{"formula": "O vacancy near the amorphous Al2O3/amorphous InGa3Zn2O8 interface", "case": "1.2 Å into the amorphous Al2O3 from interface 1, total charge 0, reaction: the O vacancy + H2 → 2 H on its cations", "xc": "HISS + transition-state theory with a kT/h prefactor", "remark": "one path at one site in one model; not checked against measurements", "log10 of the ZPE-corrected forward rate constant in s⁻¹ at 125 °C": 6.5, "log10 of the ZPE-corrected forward rate constant in s⁻¹ at 400 °C": 9.3}
{"formula": "reaction IrCl(CO)3(g) + 1/6 (CH3)2NNH2(g) → Ir(s) + 1/3 HCN(g) + 3 CO(g) + HCl(g)", "xc": "r²SCAN+rVV10//rev-vdW-DF2", "remark": "this method missed its lab check, putting depositions too far uphill", "electronic reaction energy ΔE_r [eV]": 2.59, "ΔG_rxn (200 °C, each gas at 1 bar) [eV]": 0.25, "ΔG_rxn (300 °C, each gas at 1 bar) [eV]": -0.18, "ΔG_rxn (400 °C, each gas at 1 bar) [eV]": -0.61}
{"formula": "gaseous AuCl3", "case": "name: gold trichloride", "xc": "ωB97M-V//ωB97X-D3(BJ)", "energy of the optimised, rearranged cation relative to the vertically ionised molecule [eV]": -1.21, "energy change of the anion on relaxation from the neutral geometry [eV]": -0.37}
{"formula": "clean (-111)-oriented monoclinic HfO2 surface", "case": "O atom (bonded to C; 2.9 Å above the adsorbate-free surface's top heavy atom; one of 2 alike) of intact adsorbed Mo(CO)6, adsorbed at a surface density of 0.76 × 10¹⁴ per cm²", "xc": "PBEsol ΔSCF on r²SCAN+rVV10 geometries", "remark": "not checked against measurements", "core-level O 1s binding-energy shift (relative to O bonded to C in gaseous hexacarbonylmolybdenum) [eV]": -1.59}
{"formula": "gaseous LuI2", "case": "name: lutetium diiodide", "xc": "r²SCAN-D4//ωB97X-D3(BJ)", "remark": "not checked against measurements", "ionisation energy (vertical) [eV]": 6.87, "adiabatic ionisation energy [eV]": 6.74, "adiabatic electron affinity [eV]": 1.66}
{"formula": "gaseous InF3(SMe2)", "case": "name: (dimethyl sulfide)trifluoroindium", "xc": "B2GP-PLYP-D3(BJ)//ωB97X-D3(BJ)", "remark": "not checked against measurements", "ionisation energy (vertical) [eV]": 10.98, "first adiabatic ionization energy (cation fragmented but still loosely held together) [eV]": 9.42, "vertical electron affinity EA_v [eV]": 0.17, "adiabatic electron affinity [eV]": 1.36, "vertical detachment energy of the anion [eV]": 2.80}
{"formula": "bare TiN(100)", "case": "reaction [CH3O]* + Ru(EtCp)(dmpd) → dmpd* + [CH3O]Ru(EtCp) (Ru(EtCp)(dmpd) = (2,4-dimethylpentadienyl)(ethylcyclopentadienyl)ruthenium) at a full inhibitor layer of trimethoxy(propyl)silane (bound by Si(nPr)(OMe)3 → SiC5H13O2* + CH3O*; 1.7 per nm²), 1.78 nm² cell, gas at 10 Pa", "xc": "transition-state theory on rev-vdW-DF2//r²SCAN+rVV10", "remark": "not checked against measurements; from a constrained structure, not a true saddle; its electronic state is in doubt; with estimated vibrations", "log10 k_fwd (k_fwd in s⁻¹, adsorbed reactant) at 250 °C": -37.1}
{"formula": "the gas-phase dissociation ZnMeI → ZnMe + I", "xc": "CCSD(T)//ωB97X-D3(BJ)", "remark": "not checked against measurements", "bond dissociation energy at 0 K [eV]": 3.50}
{"formula": "the reaction H2* → 2 H* on Ru(0001) precovered with 2.5 (Cp) per nm²", "case": "1.59 nm² cell", "xc": "RPBE//rev-vdW-DF2", "remark": "an adsorbed state may be short-lived; the top lies below the separated reactants or products", "energy barrier for the surface reaction from the adsorbed initial state [eV]": -0.03}
{"formula": "Ta(CO)4/ε-TaN(10-11) (N-terminated surface)", "xc": "optB88-vdW//rev-vdW-DF2", "remark": "the same calculation in rev-vdW-DF2 missed its lab check", "E_form using solid Ta and CH4, H2O and H2 gases as references [eV]": 3.08}
{"formula": "[Hg(H2O)6]^2+ + NH3 <=> [Hg(NH3)(H2O)5]^2+ + H2O (aqueous)", "xc": "ωB97M-V/C-PCM//B3LYP-D4 with no outer waters", "remark": "the same calculation in ωB97M-V/SMD missed its lab check", "log K for binding at 25 °C": 11.4}
{"formula": "gaseous ZnMe(OSiMe3)", "case": "name: methyl(trimethylsiloxo)zinc", "xc": "ωB97X-D3(BJ)", "central atom–ligand distance d(Zn–C) [Å]": 1.923, "Zn–O distance [Å]": 1.768, "∠C–Zn–O [degrees]": 178}
{"formula": "gas-phase reaction AsCl2I → AsCl2 + I", "xc": "PBE0-D3(BJ)", "BDE at 298 K [kJ/mol]": 190.9, "reaction entropy at 298 K and 1 bar [J/(mol K)]": 126}
{"formula": "amorphous InGaZnO4 (cooled at 270 K/ps)", "case": "O atom (bonded to 2 In and 1 Ga; 3.84 Å from the defect) at interstitial H (charge -1; as H on metal; nearest metals Ga at 1.6 Å, Zn at 3.0 Å, In at 3.0 Å, Zn at 3.1 Å and Ga at 3.2 Å)", "xc": "HSE06 on r²SCAN geometries", "remark": "such values missed their lab check; a learned potential made the glass; usually not the lowest form at this charge; includes a lasting rearrangement of the glass", "¹⁷O quadrupole coupling constant (C_Q) [MHz]": 6.31}
{"formula": "polar orthorhombic (Pca21) Hf0.5Zr0.5O2 with Sc on 6.25% of the cation sites and compensating vacancies on 1.56% of the O sites", "case": "clamped to the polar phase's (001) plane at +2% biaxial strain, in its own lowest orientation, one quasi-random Hf15Zr15Sc2O63 cell", "xc": "HSE06 on r²SCAN+rVV10 geometries", "remark": "not checked against measurements", "relative energy (polar Pca2_1 film = 0) [meV per formula unit]": -13.4}
{"formula": "Co in place of Si at the (011) twin boundary in C54-phase TiSi2", "case": "0.88 solutes/nm², a < b < c setting", "xc": "LDA + Landauer transport", "remark": "the same calculation in r2SCAN missed its lab check on pure metals' clean boundaries; what a magnetic solute adds depends strongly on the functional; the functionals differ on the solute's moment; may not be converged; its magnetic state is unsure", "ΔRA relative to the clean boundary [fΩ m²]": 0.353, "Sharvin-corrected specific resistance [fΩ m²]": 1.15, "R̄ [%]": 41.2, "ballistic Landauer conductance per unit area [×10¹⁵ S/m²]": 0.3589}